Calculated properties

rhombohedral neodymium magnesium titanate [R-3, no. 148] | r²SCAN | ΔEf -3.50 eV per atom